Calculated properties

Calculations on a near-interface V_Ge at SiO2/relaxed Si0.25Ge0.75(001) (3.3 Å into Si0.25Ge0.75 from interface no. 2, site having 3 Ge and 1 Si atoms as bonding partners) with HSE06 (remark: one site in one model; one charge is only metastable; a nearby site is lower; a lower state of another sort isn't counted; this method missed its lab check) yield a vertical transition level relative to the valence band maximum of Si0.25Ge0.75, q = -2 → -3 of 1.17 eV, a structural relaxation energy after vertical charging, q = -2 to q = -3 of 0.03 eV, a vertical transition level relative to the valence band maximum of Si0.25Ge0.75, q = -3 → -2 of 1.00 eV, a structural relaxation energy after vertical charging, q = -3 to q = -2 of 0.14 eV and a mass-weighted distortion ΔQ (-2/-3) of 5.4 amu^½ Å.